{"formula": "LaRuIrAsSi", "sg": "P4mm", "case": "superlattice with 1/1 periodicity", "xc": "r2SCAN", "calculated density [g cm⁻³]": 9.786, "mean nearest-neighbor separation [Å]": 2.567, "unit-cell parameter a [Å]": 4.186, "c-axis lattice parameter [Å]": 10.37, "mean Ir–neighbor distance (4 nearest neighbors) [Å]": 2.479, "mean Ru–neighbor distance (4 nearest neighbors) [Å]": 2.395}